Simulation summary

amorphous InGaZnO4 (cooled at 270 K/ps), O atom (bonded to 2 In and 1 Ga; 2.37 Å from the defect) at interstitial H (charge -1; as H on metal; nearest metals Ga at 1.6 Å, Ga at 2.3 Å, In at 2.5 Å, Ga at 3.0 Å and Ga at 3.2 Å) by r²SCAN (remark: not checked against measurements; a learned potential made the glass; usually not the lowest form at this charge; without the cell's charged background, about 0.2 eV higher per unit of positive charge; with the core hole its sign may differ) -> initial-state O 1s binding-energy shift (relative to its element's mean in the defect-free film) 0.02 eV, initial-state O 1s binding-energy shift (relative to the same atom without the defect) 0.07 eV